Computed values

With DFT-PBEsol, we obtain for Mn3Ni3AsP2 in P-6 ((0001) in-plane biaxial strain of +2.4%, no out-of-plane cell relaxation) a mean nearest-neighbour distance of 2.315 Å, a min. As–1NN distance of 2.305 Å and a longest As bond length in the first coordination shell of 2.305 Å.
Calculations on Co2PtPd in Cmmm (collinear AFM, moments changing sign from one (010) plane to the next) with DFT-PBE yield a mean density of states in a window of roughly ±0.4 eV centred on EF of 1.430 states/eV per atom and a maximum local spin moment of 1.924 μ_B.
With RPBE, we obtain for MnFeF4 in Cmmm a maximum local spin moment of 4.107 μ_B.
With DFT-PBEsol, we obtain for monoclinic Li2MnO3 (+3% biaxial strain parallel to (001)) a total magnetic moment per atom of 0.00 μB/atom.
With DFT-PBE, we obtain for ordered ScTa0.5Nb0.5N2 in P3m1 (+2.4% biaxial strain parallel to (11-20)) a cell parameter a of 3.134 Å, a cell parameter along the c axis of 21.75 Å, a calculated density of 7.679 g/cm3, a mean nearest-neighbour distance of 2.219 Å, a min. Sc–1NN distance of 2.209 Å and a longest Sc bond length in the first coordination shell of 2.323 Å.
Calculations on TaOS in Cmmm (at p = 8 GPa) with DFT-r2SCAN yield a mean density of states in a window of roughly ±0.2 eV centred on EF of 0.403 states/eV per atom.
With DFT-r2SCAN, we obtain for HfZr2SnO8 in C222 a calculated density of 5.960 g/cm3, a mean nearest-neighbour distance of 2.061 Å, a cell parameter a of 5.639 Å, a unit cell dimension b of 10.65 Å, a cell parameter along the c axis of 5.638 Å and a Sn-site bond length averaged over the 6 nearest neighbours of 2.071 Å.
With DFT-HSE06, we obtain for PbSnSe2 in R-3m (on the lattice of PbSnS2) (remark: doubtful: the step to a band edge, which was taken from another method's bands, may not hold here) a calculated band gap of 0.00 eV.